Calculated properties

compound; symmetry; functional; result
PaIn2Cl6; No. 14; r²SCAN+rVV10 shifted to the HSE06 gap; "refractive index at 589 nm (along b) 1.92; refractive index at 589 nm (at 8° from c) 1.93; refractive index at 589 nm (nearly perpendicular to the bc plane) 1.93"
C24H32O5; P1; r²SCAN+rVV10 shifted to the HSE06 gap; "refractive index at 589 nm (at 46° from a) 1.62; refractive index at 589 nm (at 29° from b) 1.65; refractive index at 589 nm (at 45° from a) 1.78"
SrRbAsS4; No. 11; r²SCAN+rVV10 shifted to the HSE06 gap; "refractive index at 589 nm (at 42° from c) 2.11; refractive index at 589 nm (along b) 2.16; refractive index at 589 nm (at 24° from a) 2.17"
NpAc2Na3Te6; No. 12; r²SCAN+rVV10 shifted to the HSE06 gap; "refractive index at 589 nm (at 34° from c) 2.59; refractive index at 589 nm (at 44° from b) 2.77; refractive index at 589 nm (at 46° from b) 2.89"